DFT results

1. Ta3Te4 (P63/m), element: Tl: rev-vdW-DF2 average binding energy of interstitial Tl 0.15 eV, ΔV/V$_{0}$ on Tl insertion 1.1 %, number of Tl atoms inserted per formula unit 0.5, E$_{hull}$ of the Tl-filled phase (that phase excluded from the hull) 56 meV atom⁻¹